Calculated properties

crystal & symmetry & functional & result & measured \\
\hline
MgCdZnO3 & P3m1 & DFT (r2SCAN) & mass density 6.50 g cm⁻³; decomposition energy ΔEd (compound minus competing phases) 78 meV per atom; cohesive energy 4.01 eV/atom & - \\
tetragonal V2Fe4BeSi & P4/mmm, #123 & DFT (r2SCAN) & K0 266 GPa & - \\
TiRuO4 & P21/c & DFT (r2SCAN) & formation enthalpy -2.25 eV/atom & - \\
orthorhombic P2O5 & Pmn2_1, #31 & r2SCAN+rVV10 & formation enthalpy -2.09 eV/atom & P4O10 (phase not stated): formation enthalpy = -3008 kJ/mol (298 K) \\
Sc4Fe2NiBe & R-3m & DFT (PBEsol) & volume 15.4 Å^3/atom & - \\
orthorhombic LuNiO3 & Cmc2_1, #36 & DFT (r2SCAN) & formation enthalpy -2.40 eV/atom & - \\
LaSc2Ge3 & C2/c & DFT (r2SCAN) & volume 22.9 Å^3/atom & - \\
cubic LiNiCr4S8 & F-43m, #216 & DFT (r2SCAN) & max. atomic moment 2.66 Bohr magnetons; volume magnetization μ0M 0.43 T & - \\